HSE06 on r2SCAN geometries run on Si (space group Fd-3m), V on an interstitial site at the Shockley partial with a 30° angle between Burgers vector and dislocation line, Burgers vector 1/6⟨112⟩, line along ⟨110⟩, glide plane (111), core structure: glide set, with its core atoms paired along the line, one defect per 15.4 Å of line (remark: not checked against measurements) finished: most stable charge state (at the core, Fermi level at mid-gap) = 1 e, most stable charge state (in the bulk, Fermi level at mid-gap) = 1 e, transition level above the bulk valence band (+2/+1, at the core) = 0.34 eV, transition level above the bulk valence band (+1/0, at the core) = 0.99 eV, transition level above the bulk valence band (+2/+1, in the bulk) = 0.44 eV, transition level above the bulk valence band (+1/0, in the bulk) = 1.00 eV